Computed values

Sr$_{2}$RuRhSi$_{2}$ (P$\bar{4}$m2, #115), neutral B in an interstitial position (B$_{i}$), 24-atom cell, from the pure elements; PBEsol; formation energy 1.2 eV
tellurium trioxide (R$\bar{3}$c, #167), Zn substituting for Te (Zn$_{Te}$), 1 in 8; r2SCAN; lattice constant a 4.950 Å; lattice constant c 13.14 Å; mean distance from the doped site to its 6 nearest neighbours 2.023 Å; change in volume per atom 0.720 %
Ca2RhF8 (C2/m), (001) surface, 4.2 Å film; vdW-DF2 (remark: doubtful: it includes the strain energy of another functional's geometry); surface energy 0.5 J/m2
PbHfO3 (Ima2); LDA (remark: doubtful: it includes the strain energy of another functional's geometry); formation energy -2.8 eV/atom
MgLaAgSi2 (I-4m2), (100) surface, 4.2 Å film; r2SCAN+SOC; surface energy 1.2 J/m2
Ag$_{2}$CuSiS$_{4}$ (I$\bar{4}$, #82), neutral Cu vacancy defect (Vac$_{Cu}$), 32-atom cell, from the pure elements; PET-OMAD-S (machine-learned potential); formation energy 1.3 eV
Ca2Ni4ZnP3 (P-4m2), neutral Ni vacancy (site 2 of 3), 30-atom cell, from the pure elements; PET-OMat-S (machine-learned potential); formation energy 1.2 eV
Cd2Mg3ZnO6 (Cm); CAM-B3LYP; computed band gap 6.0 eV
Ni3Pb2S2 (R-3m), neutral S vacancy, 28-atom cell, from the pure elements; r2SCAN; formation energy 3.0 eV
nine-layer rhombohedral barium ruthenate, Sr substituting for Ba (Sr$_{Ba}$) (site 2 of 2), 1 in 6; HSE06 (remark: doubtful: it includes the strain energy of another functional's geometry); substitution energy 0.3 eV
Ca$_{2}$Ni$_{2}$Zn (Immm, #71), (100)-oriented surface, 4.1 Å film; LDA (remark: doubtful: it includes the strain energy of another functional's geometry); surface energy 1.1 J/m2
Mg6MnGa2 (P-62m), (10-10) surface, 6.9 Å film; LDA (remark: not the ground state); magnetic moment 0.4 μB/atom
Mg$_{2}$CdZnTe$_{4}$ (I$\bar{4}$2m, #121); HSE06; computed widest gap near the Fermi level 2.388 eV; computed gap between filled and empty levels 2.388 eV
RbZnP (P$\bar{6}$m2, #187), (11$\bar{2}$0)-oriented surface, 10.1 Å film; LDA; ionization potential 3.5 eV
Li$_{4}$HF$_{3}$ (Pm$\bar{3}$m, #221), neutral F vacancy defect (Vac$_{F}$), 32-atom cell; HSE06; mean outward shift of the defect site's first shell of neighbours 0.041 Å; largest shift of a host atom 0.047 Å
La2Co3NiSi4 (C222), Al substituting for Co (site 1 of 3), 1 in 9; HSE06; density of states within about 0.4 eV of the Fermi level 0.276 states/eV per atom; spin polarisation near the Fermi level 0.54 %; net spin moment of the cell 13.69 μB; largest spin moment on one atom 1.843 μB
Mg3CdZn2Te6 (Cm), neutral Cd-on-Mg antisite (site 3 of 3), 36-atom cell, from the pure elements; PBEsol; formation energy 0.9 eV
Ni3Sn2Sb (Cmcm), (100) surface, 11.8 Å film; HSE06; density of states within about 0.2 eV of the Fermi level 0.445 states/eV per atom
AlB2-type zirconium diboride, W substituting for Zr (W$_{Zr}$), 1 in 8; r2SCAN; lattice constant a 3.147 Å; lattice constant c 3.513 Å; mean distance from the doped site to its 12 nearest neighbours 2.500 Å; change in volume per atom -2.376 %
In$_{3}$Ga$_{3}$S$_{2}$Te$_{4}$ (Cm, #8), P substituting for S (P$_{S}$) (site 1 of 2), 1 in 6; MS-PBEl (remark: doubtful: it includes the strain energy of another functional's geometry); substitution energy 1.8 eV
TaNb$_{6}$C$_{2}$N$_{5}$ (P$\bar{6}$m2, #187); PBEsol; density of states within about 0.4 eV of the Fermi level 0.372 states/eV per atom; shear modulus (Hill average) 198.4 GPa; Young's modulus (Hill average) 494.2 GPa; elastic constant C11 564.9 GPa; elastic constant C12 223.0 GPa; elastic constant C13 135.1 GPa
MgNi$_{4}$Ga$_{3}$ (R$\bar{3}$m, #166), (10$\bar{1}$0)-oriented surface, 3.6 Å film; SevenNet-l3i5 (machine-learned potential); surface energy 1.2 J/m2
Rb$_{2}$CuAuCl$_{6}$ (I4/mmm, #139); r2SCAN; computed band gap 0.3 eV
In6Ga2TeSe7, Cd substituting for In (site 3 of 6) in a sheet, 1 in 12; r2SCAN+D3(BJ); ionization potential 5.9 eV
Sc$_{6}$GeS$_{5}$ (C2/m, #12); PBEsol; volume 18 Å³/atom
H$_{2}$MnPCO$_{6}$ (C2/m, #12); TM; largest spin moment on one atom 4.545 μB
Ba2CaYTe4 (P2/m), neutral Te vacancy (next to 3 Ba, 2 Ca and 1 Y), 32-atom cell, from the pure elements; rMS-RPBEl (remark: doubtful: it includes the strain energy of another functional's geometry); formation energy 4.0 eV
lithium bromide (P4$_{2}$/mnm, #136), Se substituting for Br (Se$_{Br}$), 1 in 16; r2SCAN; net spin moment of the cell 0.998 μB; largest spin moment on one atom 0.511 μB
Co$_{2}$Ni$_{3}$Cu$_{2}$ (I4mm, #107), (100)-oriented surface, 4.9 Å film; PBEsol; work function 4.8 eV
BiGaO$_{2}$S (P4mm, #99), As substituting for S (As$_{S}$), 1 in 6; r2SCAN; net spin moment of the cell 1 μB; largest spin moment on one atom 0.323 μB
arsenopyrite-type rhodium diantimonide; PET-OMat-S (machine-learned potential); formation energy -0.4 eV/atom
Hf2TiSe2Te4 (C2/m), sheet, 1 layer; HSE06+D3(BJ) (remark: doubtful: it includes the strain energy of another functional's geometry); formation energy -0.9 eV/atom